DFT results

compound & space group & theory & result \\
\hline
BiLiTe$_2$ & R$\bar{3}$m & rev-vdW-DF2 & enthalpy of formation -0.53 eV/atom \\
IrMnBaO$_6$ & P312 & r²SCAN & magnetic moment 0.00 μ_B/atom \\